We ran PET-OMat-S (machine-learned potential) on PtNi2Cu in P-6m2 and found that its volume is 12.6 Å³ per atom. We ran MS2 on SbHF$_2$ in P4/mmm and found that its volume is 19.5 Å³ per atom.